Simulation summary

HISS predicts that the (100) surface of TiRuSi [Pnma] (9.0 Å film) has a D(E) averaged from about 0.2 eV below to about 0.2 eV above E_F of 0.363 states/eV per atom.